Compound, Space group, System, Functional, Remark, Result
Zr5CuSb3, P63/mcm, "Na substituting for Zr (8-fold site), 1 in 20", DFT (PBEsol), -, density of states within about 0.4 eV of the Fermi level 0.567 states/eV per atom
Cr3Si-type NiV3, -, "Mo incorporated on the vanadium sublattice, sublattice concentration 1/24", DFT (PBEsol), -, density of states within about 0.4 eV of the Fermi level 1.331 states/eV per atom
orthorhombic ordered Hf0.25Zr1.75S, "Cmc21, no. 36", large pair separation, HISS, -, density of states within about 0.4 eV of the Fermi level 0.320 states/eV per atom
NiAl4, I4/mmm, -, r2SCAN meta-GGA, doubtful, density of states within about 0.4 eV of the Fermi level 0.368 states/eV per atom
hexagonal Ga2ZnAu2, "P63/mmc, no. 194", "Ag incorporated on the Au sublattice, sublattice concentration 1/12", HISS, -, density of states within about 0.4 eV of the Fermi level 0.299 states/eV per atom
monoclinic Y2Fe2CSn2, "C2/m, no. 12", -, optB88-vdW, -, density of states within about 0.4 eV of the Fermi level 0.613 states/eV per atom
ScRhCu2, P4/mmm, -, DFT (PBEsol), -, density of states within about 0.4 eV of the Fermi level 0.212 states/eV per atom
rhombohedral Sc8P3S4O, "R-3m, no. 166", "Se incorporated on the P sublattice, sublattice concentration 1/6", HISS, -, density of states within about 0.4 eV of the Fermi level 0.326 states/eV per atom
trigonal BiInAu2Sn, "P3m1, no. 156", -, r²SCAN+D3(BJ)-ATM, -, density of states within about 0.4 eV of the Fermi level 0.384 states/eV per atom
TaTi5O12, C2/m, -, HSE06 hybrid DFT, -, density of states within about 0.4 eV of the Fermi level 0.343 states/eV per atom
IrPdZnSn, I-4m2, "neutral Zn-on-Ir antisite, 32-atom cell", DFT (PBEsol), -, density of states within about 0.4 eV of the Fermi level 0.419 states/eV per atom
MgCu6Al, P-6m2, "neutral Mg-on-Cu antisite (site 2 of 2), 24-atom cell", AM05, -, density of states within about 0.4 eV of the Fermi level 0.306 states/eV per atom
YPtAg, P21/m, -, DFT (PBEsol), -, density of states within about 0.4 eV of the Fermi level 0.472 states/eV per atom
tetragonal Mn3N2, "I4/mmm, no. 139", "Ca incorporated on the Mn sublattice (5-fold site), sublattice concentration 1/24", r2SCAN meta-GGA, -, density of states within about 0.4 eV of the Fermi level 0.387 states/eV per atom; spin polarisation near the Fermi level 11.69 %; net spin moment of the cell 3.835 μB; largest spin moment on one atom 3.424 μB
orthorhombic ordered W0.375Mo0.625, "Pmm2, no. 25", -, r²SCAN+SOC, -, density of states within about 0.4 eV of the Fermi level 0.520 states/eV per atom
tetragonal AlPt4La2Ge3, "P-4m2, no. 115", -, OFR2, -, density of states within about 0.4 eV of the Fermi level 0.552 states/eV per atom